First-principles data

interstitial hydrogen close to the interface of a-SiO₂ on 1L MoS₂, site 0.4 Å deep in the MoS₂ monolayer from interface 1, bound to 1 O (charge +1) or to 1 S (charge -1) | r2SCAN+rVV10 (remark: one site in one model; its depth differs with its charge; the same calculation in HSE06 missed its lab check) | thermodynamic charge transition level ε(+1/0) relative to the valence band maximum of monolayer MoS₂: 1.26 eV
S vacancy plus H close to the interface between amorphous HfO₂ and a MoS₂ monolayer, at a depth of 1.5 Å in single-layer MoS₂ from interface 1 | HSE06+D3(BJ) (remark: one site in one model; one charge is only metastable; the passivant doesn't stay bonded at the defect; its depth differs with its charge; this method missed its lab check) | thermodynamic charge transition level ε(-1/-2) relative to the valence band maximum of monolayer MoS₂: 2.81 eV